Compound & Symmetry & Case & Theory & Result \\
\hline
MoSeTe & - & isolated sheet, biaxial in-plane strain ε = -1.2% & DFT-LDA & computed smallest valence-to-conduction band gap at the same k-point 1.579 eV \\
strontium molybdenum oxide Sr3Mo2O9 & R-3c & under 6 GPa pressure & HSE06@PBE & computed energy gap 4.5 eV \\
terbium praseodymium nickel antimonide TbPr4Ni2Sb & I4/mcm & - & GGA-PBE & volume per atom 27 A^3/atom \\
Sc2Ge2Te5 & P-3m1 & +0.75% (0001) biaxial strain & rev-vdW-DF2 & unit cell dimension a 4.201 Å; c-axis lattice parameter 16.97 Å; mass density 5.592 g/cm³; average nearest-neighbor distance ⟨d_NN⟩ 2.924 Å; d_min(Te–first shell) 2.849 Å; maximum distance from Te to its first-shell neighbors 3.073 Å \\
KBiZr2O6 & Pmm2 & at 2.5 GPa & GGA-PBE & maximum distance from O to its first-shell neighbors 2.373 Å; volume strain ε_V -2.029 % \\
zirconium germanate & Cmmm & - & GGA-PBE & hole conductivity effective mass (directional harmonic mean) 1.757 m0; Hill shear modulus 102.4 GPa; Hill-averaged Young's modulus 262.0 GPa; ν (Hill average) 0.280; longitudinal sound speed in the polycrystalline material 7.805 km/s \\
tungsten chromium oxide WCrO4 & Immm & +3% shear, axes [001] and [010] & DFT-LDA & density of electronic states g(E) within roughly 0.4 eV on either side of the Fermi level 0.216 states/eV per atom; largest local spin magnetic moment μ_spin 2.505 Bohr magnetons \\
intermetallic Ag5CuGaSn & Pmm2 & uniaxially strained by +1.5% along [100], zero transverse strain & GGA-PBE & computed energy gap 0.0 eV \\